First-principles data

crystal, symmetry, theory, remark, ΔE_f [eV/atom]
Sc3InGa2Al4N10, C2, PET-MAD-S 1.6 (machine-learned potential), -, -1.31
Au2AgCu2In2, C2/m, BEEF-vdW, doubtful: it includes the strain energy of another functional's geometry, -0.01